Calculated properties

tetragonal O<sub>8</sub>SiZr<sub>3</sub> (I-42m), B<sub>i</sub> defect; r2SCAN meta-GGA; partial atomic volume of a single added B atom: 17.4 Å3; change in total magnetic moment of the cell on adding one B atom: 1 Bohr magnetons
InTe5 (Cm), interstitial B; r²SCAN+rVV10; partial atomic volume of a single added B atom: 35.3 Å3; change in total magnetic moment of the cell on adding one B atom: 0.00 Bohr magnetons
monoclinic O<sub>2</sub>Si (C2/m), B<sub>i</sub> defect; r2SCAN meta-GGA; partial atomic volume of a single added B atom: -34.3 Å3; change in total magnetic moment of the cell on adding one B atom: 1 Bohr magnetons
rhombohedral CdMgO<sub>2</sub> (R-3m), B<sub>i</sub> defect; r2SCAN meta-GGA; partial atomic volume of a single added B atom: 23.5 Å3; change in total magnetic moment of the cell on adding one B atom: 0.00 Bohr magnetons
rhombohedral Cu<sub>3</sub>Pt<sub>5</sub> (R-3m), B<sub>i</sub> defect; r2SCAN meta-GGA; partial atomic volume of a single added B atom: 9.9 Å3; change in total magnetic moment of the cell on adding one B atom: 0.00 Bohr magnetons
orthorhombic B<sub>3</sub>Ni<sub>4</sub>, B<sub>i</sub> defect; r2SCAN meta-GGA; partial atomic volume of a single added B atom: 9.2 Å3; change in total magnetic moment of the cell on adding one B atom: 0.00 Bohr magnetons
Na2SrMnV2O8 (P21/c), interstitial B; r²SCAN+U; partial atomic volume of a single added B atom: 13.7 Å3; change in total magnetic moment of the cell on adding one B atom: -1 Bohr magnetons
cubic Co<sub>7</sub>NiSi<sub>16</sub> (Fm-3m), B<sub>i</sub> defect; r2SCAN meta-GGA (remark: with one Co atom pushed out of its site); partial atomic volume of a single added B atom: 4.2 Å3